First-principles data

Calculations on orthorhombic TiRuSi (Pnma) with HSE06 yield a theoretical VBM–CBM gap of 0.00 eV.